Relaxed structures from a DFT study of a Ga dangling bond (backed by three N) near the interface of SiO2 on the polar faces of GaN

They can include metastable forms and reference structures, such as a clean host or a free molecule. Learned potentials proposed many of the starting structures, and made any amorphous part.

A reaction's end (FGa79H7N75O74Si33), relaxed in HSE06:
269
Lattice="11.4786 0 0 -0.4415 11.4701 0 0.483 -0.349 25.1699" pbc="T T T"
N 2.304 8.847 0.433
N 8.456 7.206 0.507
N 4.591 11.109 0.606
N 9.377 4.184 0.694
N 6.247 4.877 0.745
N 3.226 5.729 0.706
N 0.118 6.478 0.71
N 5.411 8.007 0.684
N 1.881 0.453 0.849
N 1.006 3.465 0.845
N 10.704 9.558 0.819
N 7.712 10.35 0.844
N 10.306 1.189 0.904
N 7.19 1.922 0.899
N 4.107 2.718 0.967
Ga 10.25 7.731 1.25
Ga 4.072 9.342 1.217
Ga 3.713 0.878 1.348
Ga 8.01 5.433 1.264
Ga 1.88 7.056 1.258
Ga 7.194 8.545 1.328
Ga 1.022 10.08 1.312
Ga 6.754 0.111 1.391
Ga 8.967 2.431 1.432
Ga 2.76 3.992 1.428
Ga 11.119 4.736 1.357
Ga 4.996 6.199 1.369
Ga 0.557 1.7 1.495
Ga 5.876 3.182 1.528
Ga 9.448 10.885 1.484
N 1.891 7.029 3.236
N 10.238 7.76 3.233
N 4.085 9.303 3.211
N 6.743 0.11 3.345
N 3.671 0.877 3.322
N 11.133 4.712 3.311
N 8.046 5.485 3.251
N 4.978 6.244 3.308
N 7.179 8.525 3.277
N 1.01 10.05 3.27
N 0.571 1.666 3.411
N 8.936 2.428 3.379
N 5.86 3.181 3.438
N 2.758 3.966 3.358
N 9.403 10.832 3.402
Ga 1.902 0.36 3.945
Ga 3.208 5.756 3.941
Ga 0.109 6.511 3.891
Ga 8.494 7.247 3.933
Ga 5.404 8.035 3.923
Ga 2.342 8.797 3.916
Ga 10.724 9.526 3.931
Ga 10.27 1.156 4.006
Ga 7.18 1.888 4.013
Ga 4.074 2.667 3.992
Ga 0.99 3.464 3.983
Ga 9.36 4.226 3.956
Ga 6.304 4.986 3.983
Ga 7.625 10.303 3.972
Ga 4.535 11.064 3.951
N 1.882 0.349 5.889
N 10.26 1.137 5.943
N 7.161 1.893 5.949
N 4.067 2.67 5.939
N 0.986 3.445 5.911
N 9.349 4.219 5.903
N 6.287 4.981 5.931
N 3.22 5.736 5.886
N 0.112 6.504 5.86
N 8.486 7.252 5.894
N 5.412 8.025 5.895
N 2.346 8.793 5.872
N 10.717 9.53 5.877
N 7.618 10.302 5.927
N 4.535 11.063 5.908
Ga 3.64 0.865 6.529
Ga 0.569 1.641 6.515
Ga 8.93 2.424 6.542
Ga 2.743 3.967 6.543
Ga 11.126 4.713 6.503
Ga 1.894 7.006 6.489
Ga 10.252 7.766 6.526
Ga 0.994 10.038 6.523
Ga 9.398 10.8 6.545
Ga 6.735 0.105 6.574
Ga 5.844 3.192 6.557
Ga 8.038 5.484 6.59
Ga 4.967 6.25 6.577
Ga 7.173 8.525 6.57
Ga 4.101 9.291 6.567
N 0.577 1.624 8.444
N 11.11 4.69 8.438
N 1.918 6.993 8.418
N 6.734 0.109 8.532
N 3.625 0.865 8.468
N 8.919 2.417 8.472
N 5.829 3.196 8.507
N 2.715 3.971 8.491
N 10.238 7.756 8.478
N 7.177 8.53 8.534
N 4.114 9.294 8.543
N 0.985 10.013 8.469
N 9.415 10.786 8.497
N 8.011 5.477 8.554
N 4.966 6.246 8.551
Ga 10.276 1.142 9.046
Ga 0.141 6.483 8.982
Ga 1.863 0.323 9.116
Ga 7.159 1.916 9.133
Ga 4.039 2.669 9.051
Ga 0.935 3.407 9.09
Ga 9.354 4.19 9.126
Ga 2.315 8.757 9.096
Ga 4.509 11.116 9.149
Ga 6.248 4.954 9.244
Ga 3.196 5.735 9.178
Ga 8.486 7.254 9.195
Ga 5.442 8.007 9.212
Ga 10.728 9.504 9.183
Ga 7.653 10.319 9.171
N 0.212 6.484 10.848
N 10.289 1.166 10.932
N 1.853 0.247 11.034
N 3.977 2.69 10.956
N 2.363 8.73 11.027
N 7.137 1.934 11.072
N 0.861 3.386 11.057
N 9.345 4.184 11.073
N 7.714 10.362 11.115
N 3.199 5.691 11.162
N 8.473 7.248 11.173
N 5.455 8.035 11.241
N 10.761 9.43 11.22
N 4.464 11.155 11.155
N 6.201 4.931 11.256
Ga 2.625 3.893 11.539
Ga 4.085 9.328 11.462
Ga 11.105 4.806 11.568
Ga 10.322 7.559 11.643
Ga 6.75 0.153 11.701
Ga 0.564 1.508 11.749
Ga 8.947 2.372 11.661
Ga 5.725 3.085 11.728
Ga 9.537 10.881 11.676
Ga 3.519 1.004 11.77
Ga 8.007 5.425 11.776
Ga 1.862 6.981 11.777
Ga 1.081 9.971 11.823
Ga 7.254 8.621 11.894
Ga 4.913 6.244 11.973
O 2.169 1.836 12.998
O 10.588 6.073 13.02
O 10.908 0.184 13.218
O 5.019 2.219 13.254
H 1.661 7.09 13.29
O 9.014 2.013 13.442
F 1.405 4.498 13.371
O 6.679 -0.085 13.46
O 8.172 5.335 13.581
O 1.643 9.839 13.56
O 7.411 9.01 13.684
O 4.79 6.373 13.807
H 2.25 1.846 13.956
Si 9.6 5.624 14.231
Si 9.854 0.913 14.256
H 1.147 4.128 14.266
Si 7.081 10.421 14.42
Si 5.059 2.529 14.833
O 3.255 8.16 14.941
Si 2.436 9.561 14.918
O 8.475 11.193 14.851
O 6.131 3.739 14.969
O 10.19 4.301 14.951
O 3.545 10.746 15.033
Si 4.006 6.75 15.162
O 3.561 3.024 15.308
O 9.655 6.856 15.283
O 10.703 1.721 15.405
O 2.885 5.58 15.463
O 1.044 3.639 15.593
O 6.1 10.297 15.72
O 5.451 1.288 15.779
Si 10.92 3.24 15.908
Si 2.593 4.103 16.013
Si 4.765 11.165 16.012
O 7.428 5.898 16.098
Si 6.85 4.378 16.25
O 1.5 9.587 16.226
Si 8.58 7.002 16.466
O 4.886 6.848 16.564
O 8.233 8.573 16.675
O 7.983 3.355 16.76
O 10.521 9.938 16.889
O 5.689 4.493 17.379
O 10.437 3.364 17.458
Si 0.528 9.63 17.488
Si 9.046 9.706 17.516
O 4.301 10.888 17.533
O 2.603 4.076 17.592
O 8.133 11.024 17.725
Si 5.335 5.995 17.892
O 9.179 6.534 17.893
Si 8.912 3.246 18.086
O 0.565 8.208 18.289
O 0.984 10.826 18.503
O 6.661 6.469 18.74
O 8.662 1.867 18.865
O 4.086 5.865 18.903
Si 8.068 0.373 19.041
Si 2.783 4.904 18.967
O 9.392 9.234 19.031
Si 4.943 -0.116 19.066
O 8.474 4.42 19.119
Si 8.207 6.024 19.089
O 6.481 0.35 19.209
O 1.497 5.847 19.216
O 4.054 1.22 19.317
Si 1.031 7.354 19.591
Si 1.254 -0.099 20.029
O 2.965 3.714 20.018
O 4.088 10.094 20.026
O 1.682 1.45 20.239
O 2.311 8.107 20.218
Si 3.162 2.141 20.314
Si 9.486 10.143 20.373
O 8.216 11.133 20.378
O 10.758 11.13 20.447
O 8.655 6.678 20.48
O 11.28 7.186 20.652
Si 2.918 9.422 20.942
O 1.742 10.527 21.036
Si 9.826 7.411 21.321
O 9.552 8.998 21.495
O 3.952 2.202 21.712
O 5.364 0.05 22.349
O 3.26 8.95 22.463
Si 4.833 1.475 22.832
O 9.693 6.784 22.833
O 5.736 8.954 23.409
O 4.948 4.502 23.482
O 11.064 4.594 23.535
O 1.161 7.627 23.495
O 6.033 2.247 23.6
O 9.794 2.234 23.606
O 8.373 4.417 23.627
O 2.346 5.03 23.552
O 6.986 6.566 23.648
O 1.123 1.169 23.735
O 7.789 -0.25 23.812
O 4.277 6.918 23.801
O 8.319 8.637 23.822
Si 2.311 8.691 23.777
Ga 5.605 10.691 23.789
O 9.906 10.652 23.839
Ga 0.782 5.885 23.924
Si 8.538 7.054 23.939
O 1.647 10.183 23.872
O 3.7 1.011 23.963
Si 9.798 3.769 24.041
Ga 6.613 4.01 23.969
Ga 10.855 0.891 24.104
Si 3.791 5.383 24.081
Si 5.744 7.554 24.086
Si 8.442 10.165 24.25
Si 2.311 0.26 24.264
H 7.637 1.537 25.045
H 1.498 3.058 24.993
H 11.132 9.332 24.975
H 4.683 2.39 25.125
